Calculated properties

alpha-Li2IrO3 (C2/m), Hf substituting for Ir, 1 in 6 by r²SCAN -> unit-cell edge length a 5.238 Å, unit cell dimension b 8.594 Å, unit-cell parameter c 5.184 Å, mean dopant–neighbour distance over the 6 closest atoms 2.081 Å, change in average atomic volume 2.221 %
Ti2Te3 (No. 148), iodine at the tellurium position (I_Te), 1 of 18 replaced by DFT-LDA (remark: doubtful: it includes the strain energy of another functional's geometry) -> energy of substitution -0.3 eV
CrB-type NiB, lithium at the nickel position (Li_Ni), 1 of 12 replaced by r²SCAN -> energy of substitution 0.7 eV
In4Pd2Sc3 (No. 143), lutetium at the scandium position (Lu_Sc), 1 of 9 replaced by PET-OMat-S (machine-learned potential) -> energy of substitution -0.1 eV
Zn3Mg6Sr2 (No. 157), neutral strontium vacancy (V_Sr), 33-atom simulation cell, with respect to the elemental phases by HSE (remark: doubtful: it includes the strain energy of another functional's geometry) -> defect formation energy 2.6 eV
GaTi5Sb2(101) (No. 140), thickness t = 9.2 Å by HSE -> vacuum work function 3.8 eV
Ni4PtFe3 (No. 65) by HSE -> ΔEf -0.3 eV atom⁻¹
UY6O12 (No. 148), neutral yttrium self-interstitial (Y_i), 38-atom simulation cell, with respect to the elemental phases by PET-OMat-S (machine-learned potential) -> defect formation energy 0.6 eV